rev-vdW-DF2 predicts that AlI3(ads) on (Al,Co)-terminated CoAl(110) with CO(ads) already present at 6.6 nm⁻² (0.91 nm² cell) (remark: this method missed its lab check on clean surfaces) has an Ead (negative = bound) of -1.43 eV.
harmonic transition-state theory on RPBE//rev-vdW-DF2 gives O2* → 2 O* on O-precovered Ir(211) (9.1 O/nm²) (1.09 nm² cell) (remark: the layer rearranges into a higher form than its reference, and a lower one may exist; the layer has a lower arrangement that the search missed; the search may have missed a lower arrangement of the layer) a log10 of the forward rate constant in s⁻¹ at 200 °C of 10.7, a log10 of the forward rate constant in s⁻¹ at 300 °C of 11.1, a log10 of the forward rate constant in s⁻¹ at 400 °C of 11.4 and a log10 of the backward rate constant in site⁻¹ s⁻¹ at 300 °C and unit coverages of 0.2.
r²SCAN on HSE06 geometries gives a Ba_{Hf}-Ti_{Hf} pair in monoclinic hafnium oxide (charge -1, spin 1/2, about C1 symmetry, nucleus: Ba with 8 O at 2.37 to 3.14 Å, part of the defect, 4.39 Å from the atom with the most spin) (remark: this charge is never the stable one) a ¹³⁷Ba nuclear quadrupole coupling constant of -118 MHz and a net spin within the atom's Voronoi cell of 0.013 electrons.
binary-encounter-Bethe (BEB) theory on G0W0 levels//ωB97X-D3(BJ) gives gaseous SbBr3 (name: antimony tribromide) (remark: not checked against measurements) a position of the maximum in the electron ionisation cross-section of 58 eV.
DFT-r2SCAN gives a free-standing 0.59 nm diameter [100] nanowire of AuAl2 (Fm-3m) (9 atoms per repeat, as Al6Au3, 300 K, current along the wire) (remark: not checked against measurements; partly reconstructed from the ideal cut; magnetic here, unlike the bulk, perhaps spuriously; another spin state competes; very sensitive to the Fermi level) a ballistic Landauer conductance at μ − EF = -0.2 eV of 2.94 G₀, a ballistic Landauer conductance at μ − EF = -0.1 eV of 2.43 G₀, a ballistic Landauer conductance at μ − EF = +0.1 eV of 2.14 G₀ and a ballistic Landauer conductance at μ − EF = +0.2 eV of 2.67 G₀.
r²SCAN on HSE06 geometries predicts that a N_{O}-H_{i} pair in A-type lanthanum oxide (charge -1, spin 1/2, on the O site with 6 La at a mean 2.73 Å, about C3v symmetry) (remark: this charge is never the stable one) has an integrated spin density summed over all H sites of 0.18 electrons, an integrated spin density summed over all La sites of 0.44 electrons, an integrated spin density summed over all N sites of 0.05 electrons and an integrated spin density summed over all O sites of 0.34 electrons.
HISS gives a Si vacancy near the interface of SiO2 on Si(111) (4.9 Å into the Si from interface 1, at a site bonded to 4 Si) (remark: one site in one model; one charge is only metastable; a nearby site is lower; a lower state of another sort isn't counted; the same calculation in HSE06 missed its lab check) a (+2/+1) charge transition level above the Si VBM of -0.15 eV.
HSE06 on r²SCAN geometries gives an O atom (bonded to 4 In; 2.62 Å from the defect) at an O vacancy (charge +2; the missing O was bonded to 2 In and 2 Zn; nearest metals In at 2.4 Å, In at 2.4 Å, Zn at 2.5 Å, Zn at 2.5 Å and Zn at 2.8 Å) in amorphous InZnO_x (In/Zn = 1/2) (remark: such values missed their lab check; a learned potential made the glass; includes a lasting rearrangement of the glass) a C_Q (e²qQ/h) of ¹⁷O of 2.37 MHz.